Computed values

At the GGA-PBEsol level, the (001) CoS2Cl2 surface in C2/m (13.9-Å-thick slab) shows a surface energy σ of 0.4 J/m^2.